TaSi2 in P6222, interstitial Cl, most stable site, Cl next to 6 Si and 2 Ta, host Si displaced off the lattice sites by r2SCAN → lowest of the three local vibrational mode energies of Cl (host atoms fixed) 27 meV, Cl LVM energy (middle of 3 modes, fixed host) 29 meV, highest of the three localised-mode energies of chlorine (frozen host) 47 meV